Calculated properties

The reaction Mo(CO)6 → MoC6O6(NH2)* (in which the surface's Si-N bond parts, with what it took from the surface in brackets) at a full inhibitor layer of 1,2,4-triazole (bound by triazole + NH2* → C2H2N3* + NH3; 3.4 per nm²), less one molecule per cell, on non-crystalline Si₃N₄ with 4.3 surface NH₂ and 4.3 surface NH per square nanometer (lateral cell area 1.16 nm², under 10 Pa of gas) was studied in transition-state theory on r2SCAN+rVV10 (remark: not checked against measurements; its edge-sharing tetrahedra may be unusually reactive; one patch of a glass that a learned potential made; the slab has a lower form; with estimated vibrations), where its log10 of the net turnover frequency in s⁻¹ at 150 °C, neglecting competing reactions equals -16.9, its log10 of the net turnover frequency in s⁻¹ at 250 °C, neglecting competing reactions equals -13.8 and its log10 of the net turnover frequency in s⁻¹ at 350 °C, neglecting competing reactions equals -11.6.

The reaction Si-C + HF → Si-F + H-C of one molecule with one Si-C bond in amorphous SiOCN with 11% H (modelled as Si40O40N18C10H14) (at one 1.86 Å bond picked as typical, with the attacked Si bonded to 2 O, 1 N and 1 C, and the leaving C to 2 H and 2 Si at angles of 109°, 110° and 112° to the bond) was studied in transition-state theory on r2SCAN+rVV10 (remark: not checked against measurements; the glass is a bond-switching model; no tunnelling or back reaction), where its log10 of the attempt frequency in s⁻¹ at 25 °C, including the zero-point energy factor equals 14.1, its common logarithm of the rate constant in s⁻¹ at T = 400 °C, given a molecule neighboring the bond equals 1.5, its log10(r/s⁻¹) for the per-bond rate r at 400 °C and an equilibrium gas pressure of 1 bar equals -4.1, its log10 of the attempt frequency in s⁻¹ at 400 °C, including the zero-point energy factor equals 13.0, its common logarithm of the rate constant in s⁻¹ at T = 900 °C, given a molecule neighboring the bond equals 6.1 and its log10(r/s⁻¹) for the per-bond rate r at 900 °C and an equilibrium gas pressure of 1 bar equals 0.1.